First-principles data

Task: estimate the harmonic transition-state theory on optB88-vdW//rev-vdW-DF2 result for the reaction AlH3(N(CH3)3)* → AlH3* + N(CH3)3* on Al-terminated RuAl(100) precovered with 1.9 tmm per nm² (1.07 nm² cell, tmm: trimethylenemethane) (remark: the same calculation in rev-vdW-DF2 missed its lab check on clean surfaces' barriers; no saddle was found on the path; may be too fast, as any rise to the separated fragments isn't counted).
Answer: log10 of the forward rate constant in s⁻¹ (200 °C) 5.6, log10 of the forward rate constant in s⁻¹ (300 °C) 7.3, log10 of the forward rate constant in s⁻¹ (400 °C) 8.5 and log10 of the reaction probability per collision from the gas (300 °C, if the layer doesn't block it) 0.0

Task: estimate the harmonic transition-state theory on rev-vdW-DF2 result for the reaction Ti(cyclo[CCHCHCHCHCH])(C6H6)* → Ti(C6H6)* + cyclo[CCHCHCHCHCH]* on Al-terminated γ-TiAl(110) (remark: this method missed its lab check on barriers; the program warned about an electronic state).
Answer: log10 of the forward rate constant in s⁻¹ (200 °C) 11.0, log10 of the forward rate constant in s⁻¹ (300 °C) 11.3, log10 of the forward rate constant in s⁻¹ (400 °C) 11.5 and log10 of the backward rate constant in s⁻¹ (300 °C, per site at unit coverages) 9.0